crystal & space group & system & theory & result \\
\hline
CuZnGa2 & Cmcm & -3% biaxial strain in the (010) plane, other dimensions held & optB88-vdW & mean density of states in a window of roughly ±0.2 eV centred on EF 0.241 states/eV per atom \\
Cu8Ge & I4/mmm, tetragonal & +1% biaxial strain in the (001) plane, other dimensions held & DFT (r2SCAN) & mean density of states in a window of roughly ±0.2 eV centred on EF 0.278 states/eV per atom; energy difference ΔE with respect to the unstrained lattice 1.994 meV atom⁻¹; mean in-plane stress (negative in compression) 3.094 GPa \\
Zr5Si2C3 & R-3m & - & DFT (r2SCAN) & mean density of states in a window of roughly ±0.2 eV centred on EF 0.312 states/eV per atom; Voigt–Reuss–Hill shear modulus 111.9 GPa; isotropic Young's modulus in the Voigt–Reuss–Hill (VRH) scheme 274.6 GPa; second-order elastic constant C11 303.1 GPa; second-order elastic constant C12 88.23 GPa; second-order elastic constant C13 107.4 GPa \\
Ti6RuPd & Pm-3, cubic & - & DFT-PBEsol & mean density of states in a window of roughly ±0.2 eV centred on EF 1.375 states/eV per atom \\
Co3Zn2Sn & P-3m1 & - & AM05 & mean density of states in a window of roughly ±0.2 eV centred on EF 0.480 states/eV per atom \\
Co4PtNi3 & C2/m, monoclinic & -2.25% biaxial strain in the (100) plane, other dimensions held & DFT-PBEsol & mean density of states in a window of roughly ±0.2 eV centred on EF 1.071 states/eV per atom; spin polarization around the Fermi energy -68.25 %; maximum site-projected spin moment 1.787 μB; mean in-plane stress (negative in compression) -15.41 GPa \\
HfPdNiAl & F-43m, cubic & - & rSCAN & mean density of states in a window of roughly ±0.2 eV centred on EF 0.617 states/eV per atom; mean Fermi speed 4.381 10⁵ m/s; energy per atom referenced to the P-3m1 structure 38.19 meV atom⁻¹ \\
Pd3Si4 & C2/m, monoclinic & +2% biaxial strain in the (001) plane, other dimensions held & DFT (r2SCAN) & mean density of states in a window of roughly ±0.2 eV centred on EF 0.337 states/eV per atom; mean in-plane stress (negative in compression) 5.544 GPa \\
TaRhCo4 & F-43m & - & DFT-PBEsol & mean density of states in a window of roughly ±0.2 eV centred on EF 1.615 states/eV per atom; spin polarization around the Fermi energy -63.29 %; maximum site-projected spin moment 1.347 μB \\
NbHf2SiC4 & P3m1, trigonal & - & SCAN & mean density of states in a window of roughly ±0.2 eV centred on EF 0.402 states/eV per atom \\
BaBiSeS & R3m, rhombohedral & - & hybrid DFT (HSE06) & mean density of states in a window of roughly ±0.2 eV centred on EF 0.384 states/eV per atom; mean Fermi speed 4.624 10⁵ m/s \\
FeCo2Ni2 & R3m, rhombohedral & - & DFT-PBEsol & mean density of states in a window of roughly ±0.2 eV centred on EF 1.171 states/eV per atom; spin polarization around the Fermi energy -62.41 %; maximum site-projected spin moment 2.314 μB \\
L12 Pt3Sn & Pm-3m, cubic & +2% uniaxial strain along [111] & HSE12s & mean density of states in a window of roughly ±0.2 eV centred on EF 0.228 states/eV per atom; mean Fermi speed 3.913 10⁵ m/s; energy difference ΔE with respect to the unstrained lattice 4.839 meV atom⁻¹; axial stress under uniaxial loading (tensile positive) 4.742 GPa \\
Ni2P & I4/mcm, tetragonal & - & SCAN & mean density of states in a window of roughly ±0.2 eV centred on EF 0.557 states/eV per atom \\
Al3MoC4 & R-3m, rhombohedral & on the lattice of Ti3MoC4 & DFT (r2SCAN) & mean density of states in a window of roughly ±0.2 eV centred on EF 0.375 states/eV per atom; Voigt–Reuss–Hill shear modulus 81.34 GPa; isotropic Young's modulus in the Voigt–Reuss–Hill (VRH) scheme 213.6 GPa; second-order elastic constant C11 330.7 GPa; second-order elastic constant C12 132.6 GPa; second-order elastic constant C13 96.36 GPa \\
MnRu3 & Pmmn, orthorhombic & - & DFT-PBEsol & mean density of states in a window of roughly ±0.2 eV centred on EF 0.918 states/eV per atom \\